DFT results

Cs2LiVO4 (Cmc21)
functional: r2SCAN
net magnetic moment μ: 0.00 μB/atom

Hf₃Ti₂Sn₃ (P6₃/mcm, #193)
functional: r2SCAN
net magnetic moment μ: 0.00 μB/atom

BaGaGeH (P3m1)
functional: r2SCAN+rVV10
net magnetic moment μ: 0.00 μB/atom

Mg₂Zr₃ (P3̄m1, #164)
functional: BEEF-vdW
net magnetic moment μ: 0.00 μB/atom

Pb₂LaF₇ (I4/mmm, #139)
functional: r2SCAN+rVV10
net magnetic moment μ: 0.00 μB/atom

TiNF (P4/nmm)
functional: r2SCAN+rVV10
net magnetic moment μ: 0.00 μB/atom

Sr₂MnFeO₆ (Fm3̄m, #225)
functional: r2SCAN+U
net magnetic moment μ: 0.76 μB/atom

Th2CN (R-3m)
functional: r2SCAN
net magnetic moment μ: 0.00 μB/atom

TlBiF₄ (P4/mmm, #123)
functional: r2SCAN
net magnetic moment μ: 0.00 μB/atom

LuIrB₄ (Cmmm, #65)
functional: r2SCAN
net magnetic moment μ: 0.00 μB/atom

CsTi₂Se₄ (R3̄m, #166)
functional: PBE
net magnetic moment μ: 0.00 μB/atom

Ba₂NiP (Cmcm, #63)
functional: r2SCAN
net magnetic moment μ: 0.00 μB/atom

L12 VRh₃
functional: r2SCAN+rVV10
net magnetic moment μ: 0.00 μB/atom

tetragonal Rb₂TeBr₆ (I4/m, #87)
functional: r2SCAN+rVV10
net magnetic moment μ: 0.00 μB/atom

BaOsO₅ (Cm, #8)
functional: r2SCAN+rVV10
net magnetic moment μ: 0.00 μB/atom

GdY₂Pd₃ (P4/mmm, #123)
functional: r2SCAN
net magnetic moment μ: 0.00 μB/atom